DFT results

According to r2SCAN+SOC, Ir2MnGa (P4/mmm) (on the lattice of Ir2ZnGa) has a density of states within about 0.2 eV of the Fermi energy of 0.548 states/eV per atom, a highest spin moment of any atom of 3.806 μB and a maximum absolute m_orb over all atomic sites of 0.044 μB. At the WC level, tetragonal C2Hf3N2Zr (P4mm, #99) shows a volume of 12 A^3/atom. As measured, unstrained Si (Fd-3m) has a thermal conductivity of 157 W/(m K) (intrinsic, pure). As measured, unstrained Si (diamond cubic, Fd-3m) has a thermal conductivity of 150 W/(m K) (300 K). According to DFT-PBEsol, hexagonal diamond Si (+3% (10-10) biaxial strain) has a lowest optical-branch frequency at the BZ center (negative for an imaginary mode) of 105.7 cm-1, a lattice thermal conductivity at 300 K, averaged over x, y and z of 89.53 W m-1 K-1, a lattice contribution to the thermal conductivity normal to the c axis at 300 K of 93.16 W m-1 K-1, a c-axis κ_lat at 300 K of 82.28 W m-1 K-1 and a κ_l,avg (300 K, no isotope scattering) of 94.17 W m-1 K-1. According to DFT-PBEsol, trigonal Al3InP2Sb2 (P3m1, #156) (under uniaxial strain of +1.5% in the [1-100] direction, other dimensions fixed) has a lowest optical-branch frequency at the BZ center (negative for an imaginary mode) of 38.81 cm-1.